Computed values

| Formula | Case | Theory | r(Ag–N_ring) [angstrom] | Silver–hydroxide bond length [angstrom] |
|---|---|---|---|---|
| [Ag(C3H4N2)(OH)] dissolved in water | linear, singlet, ligand bound by 1 ring N, protonated at ring N; ligand, in any protonation state: imidazole | B3LYP-D4/C-PCM with no outer waters | 2.095 | 2.071 |